DFT results

beryllium telluride [F-43m, No. 216] / r²SCAN / shear modulus 43 GPa / Young's modulus 103 GPa